First-principles data

At the DFT (LDA) level, Ca3Ga (Fm-3m) (at 2 GPa) shows a near-Fermi-level density of states (DOS, window half-width ≈ 0.2 eV) of 0.725 states/eV per atom and a ⟨vF⟩ of 3.638 10⁵ m/s.
At the PET-OMat-S (machine-learned potential) level, La2PbSnS6 (P21/c) shows a polycrystalline shear modulus in the Voigt-Reuss-Hill approximation of 18.35 GPa and a Hill Young's modulus EH of 49.24 GPa.
At the DFT-PBE level, Li9Ge4 (P63/mmc) shows a formation enthalpy of -0.35 eV atom⁻¹.
According to DFT-PBEsol, MgAg (R-3m) has a formation enthalpy of -0.12 eV atom⁻¹. Experimentally, MgAg (Pm-3m) has a formation enthalpy of -9.2 kcal/mol (298 K).